Simulation summary

* cubic FeCo7 (Fm-3m): PBEsol+DMFT at 600 K with a fixed double counting percentage of magnetic-ion-derived states at the poorer edge of the DMFT gap E_g, reported as 0 if E_g is zero or set by a wide band 0.00 %
* orthorhombic Sc3Ni3Ga (Cmcm), (023) slab, spin polarisation off: r²SCAN surface energy 1.7 J/m^2